## N adsorbed on clean Nb(110), coverage 1.1 nm⁻², 0.92 nm² cell
r²SCAN+rVV10 results
N_broken (back bonds, per cell): 0

## initially clean Si(111)-(2×2) adatom–rest-atom surface after adsorption of 2.6 I atoms per nm², 1.53 nm² cell
r²SCAN+rVV10 results
remark: a rebuilt layer, which a real surface needn't reach
N_broken (back bonds, per cell): 6

## Si0.5Ge0.5(100)-p(2×2) buckled dimers + 13.1 Br/nm² (adsorbed on the bare surface), 1.23 nm² cell
r²SCAN+rVV10 results
remark: a rebuilt layer, which a real surface needn't reach; one random arrangement of the alloy
N_broken (back bonds, per cell): 9

## initially clean ZrN(100) after adsorption of 9.5 Br atoms per nm², 0.84 nm² cell
r²SCAN+rVV10 results
N_broken (back bonds, per cell): 0

## Ge(111), with one Cl on each top Ge atom, after adsorbing 6.4 Cl per nm², 1.25 nm² cell
r²SCAN+rVV10 results
remark: a rebuilt layer, which a real surface needn't reach
N_broken (back bonds, per cell): 18

## initially bare Rh(111), after adsorbing 1.3 O per nm², 0.75 nm² cell
r²SCAN+rVV10 results
remark: its electronic state is in doubt; r2SCAN+rVV10's magnetism here may be an artefact
N_broken (back bonds, per cell): 0

## initially bare tetragonal SrTiO3(001), TiO2-ended, after adsorbing 5.0 HF per nm², 1.21 nm² cell
r²SCAN+rVV10 results
remark: a rebuilt layer, which a real surface needn't reach
N_broken (back bonds, per cell): 12

## initially bare GaAs(110), after adsorbing 0.7 HBr per nm², 1.35 nm² cell
r²SCAN+rVV10 results
N_broken (back bonds, per cell): 0

## rearranged OH-terminated amorphous Ta2O5 with 0.8 OH/nm² replaced by Br, 1.27 nm² cell
r²SCAN+rVV10 results
remark: one patch of a glass that a learned potential made; the starting surface has a lower form
N_broken (back bonds, per cell): 0

## rutile SnO2(110), initially clean, with 1.6 adsorbed H per nm², 1.29 nm² cell
r²SCAN+rVV10 results
remark: electrons probably enter the slab's conduction band, so it's sensitive to the cell and method; sensitive to the slab's thickness
N_broken (back bonds, per cell): 0

## β-Si3N4(10-10) with surface densities of 4.5 nm⁻² NH2 and 4.5 nm⁻² NH, following replacement of 1.5 nm⁻² NH2 with F, 1.32 nm² cell
r²SCAN+rVV10 results
N_broken (back bonds, per cell): 0

## initially bare Ta(110), after adsorbing 13.0 Cl per nm², 0.92 nm² cell
r²SCAN+rVV10 results
N_broken (back bonds, per cell): 0